First-principles data

At the r2SCAN + Kubo-Greenwood on PBEsol geometries level, a-Co$_{50}$Ta$_{50}$ (melt-quenched, moments started parallel, atoms fixed, no phonons) (remark: the same calculation in PBEsol missed its lab check on glasses; some moments ended antiparallel, which may not be the lowest order; this functional tends to overestimate metals' moments; a learned potential made the glass) shows a single-channel residual resistivity for spin along the starting moments of 310 μΩ cm and a channel-resolved ρ$_{0}$, spin antiparallel to the initial moments of 340 μΩ cm.